DFT results

With DFT (r2SCAN), we obtain for NdO6RbTc2 [R3] an enthalpy of formation of -2.18 eV per atom.
Calculations on GdIrSi [P213] with DFT (r2SCAN) (remark: the magnetic order is undecided) yield a magnetic moment of 0.00 μB per atom.
Calculations on MoO5P [P4/n] with r2SCAN+U yield an elastic shear modulus of 47 GPa and a Young's modulus of 109 GPa.
With r2SCAN+rVV10, we obtain for OsSbTe [Pbca] a magnetic moment of 0.00 μB per atom.